Simulation summary

The etch step (*O)SiF3 + H2O(g) → *OH + SiF3(OH)(g) (H2O breaking the last Si-O back bond; once the site has reacted with 3 HF) on bare α-quartz SiO2(0001) reconstructed into surface Si–O–Si bridges (1.44 nm² cell) was studied in r2SCAN+rVV10 (remark: not checked against measurements), where its initial-state adsorption energy E_ad (negative for binding) equals -0.63 eV, its reaction energy ΔE_r (free reactants → free products) equals 0.14 eV, its ΔE_r for the most favorable site identified (isolated reactants → isolated products) equals 0.07 eV, its energy of the adsorbed products relative to the separated reactants equals -0.52 eV and its desorption energy of the gas-phase product equals 0.66 eV.